At the rev-vdW-DF2//r²SCAN+rVV10 level, a neutral Sb atom on N's site in clean GaN(000-1)-2×2 with Ga adatoms (1.05 nm² cell) (remark: r2SCAN+rVV10 missed its lab check) shows a segregation energy from the fifth atomic layer to an adatom-bearing site in the top atomic layer (negative if favorable) of -4.65 eV, a segregation energy from the fifth atomic layer to a threefold site in the top atomic layer (negative if favorable) of -4.33 eV and a seg. energy (5th → 3rd atomic plane, negative if the 3rd is preferred) of -2.43 eV.
At the PBEsol ΔSCF on r²SCAN+rVV10 geometries level, an O atom (in ClCrO2; bonded to Cr; accepting an H bond from O; one of 2 alike) of the adsorbed product of the step O-H* + CrO2Cl2 → O-CrO2Cl* + HCl on (101) surface of α-cristobalite SiO₂ with a single-silanol density of 4.9 nm⁻² (surface concentration Γ = 0.61 nm⁻²) (remark: not checked against measurements; the product may have lower forms; less sure, as electrons probably drifted into a level that the hole pulls down) shows an O 1s binding energy minus that of O bonded to Cr in gaseous CrO₂Cl₂ of -0.94 eV.
At the r²SCAN+rVV10//rev-vdW-DF2 level, CH₃ adsorbate on Rh(211) predosed with 1.7 hfac per square nanometre (1.78 nm² cell, hfac: hexafluoroacetylacetonate) (remark: the same calculation in rev-vdW-DF2 missed its lab check on clean surfaces; the layer has a lower arrangement that the search missed; the search may have missed a lower arrangement of the layer; the slab's lower magnetic state isn't used) shows a binding energy to the surface (negative if bound) of -2.44 eV.
According to r2SCAN meta-GGA, one impact of a neutral 5 eV H atom on (100)-oriented silicon with 13.5 × 10¹⁴ fluorine atoms/cm² added to its bare p(2×2) asymmetric-dimer surface (normal incidence, aimed 0.1 Å from the highest Si atom, on a line passing 1.30 Å from F 0.8 Å above the top and 1.50 Å from F 0.6 Å above the top, slab at 0 K, at the moment of greatest force on the projectile) (remark: not checked against measurements; one trajectory, not a mean) has a potential energy referenced to the undisturbed surface and a distant projectile of 4.17 eV.